Simulation summary

Task: estimate the BEEF-vdW (Quantum ESPRESSO, free layers: 2, k points: 12, layers: 4) result for O2 on a monolayer of Rh on Pt(111), with oxygen at 3/4 ML.
Answer: O2 dissociation barrier 0.60 eV, O2 dissociative adsorption energy -2.61 eV and work function before O2 arrives 6.77 eV

Q: What does the mean of r2SCAN and BEEF-vdW give for O₂ on a clean Ag monolayer on Pt(111)?
A: The O2 dissociation barrier is 1.25 eV, the O2 dissociative adsorption energy is 0.09 eV and the work function before O2 arrives is 4.79 eV.

Task: estimate the r2SCAN (our DFT code) result for O2 on Ru(0001) at +2% strain, with oxygen at 3/4 ML.
Answer: O2 dissociation barrier 0.03 eV, O2 dissociative adsorption energy -3.92 eV and work function before O2 arrives 6.36 eV

Task: estimate the the mean of r2SCAN and BEEF-vdW result for O₂ on a Rh monolayer on Ru(0001) with 3/4 ML of preadsorbed O.
Answer: O2 dissociation barrier 1.3 eV, O2 dissociative adsorption energy -0.80 eV and work function before O2 arrives 6.55 eV

Q: What does BEEF-vdW (VASP) give for O2 on Nb(110), bare?
A: The O2 dissociation barrier is 0.00 eV, the O2 dissociative adsorption energy is -9.37 eV and the work function before O2 arrives is 4.71 eV.

Task: estimate the r2SCAN (our DFT code, free layers: 2, k points: 12, layers: 4) result for O2 on Os(0001), bare.
Answer: O2 dissociation barrier 0.00 eV, O2 dissociative adsorption energy -5.31 eV and work function before O2 arrives 5.38 eV

Task: estimate the HSE06 (VASP, layers: 4) result for O2 on Ni(111), with oxygen at 1/2 ML.
Answer: O2 dissociation barrier 2.81 eV, O2 dissociative adsorption energy 0.65 eV and work function before O2 arrives 7.08 eV

Q: What does the mean of r2SCAN and BEEF-vdW give for O2 on V(110), with oxygen at 1/4 ML?
A: The O2 dissociation barrier is 0.00 eV, the O2 dissociative adsorption energy is -9.79 eV and the work function before O2 arrives is 4.77 eV.

Task: estimate the r2SCAN (our DFT code) result for O₂ on O-precovered Rh(111) (θO = 3/8 ML, O away from the pair).
Answer: O2 dissociation barrier 0.00 eV, O2 dissociative adsorption energy -2.46 eV and work function before O2 arrives 6.04 eV